First-principles data

r²SCAN gives Sr$_2$Zn$_2$In$_2$GaSn$_3$ (C2) an avg. 1NN shell distance (Sn site) of 3.021 Å.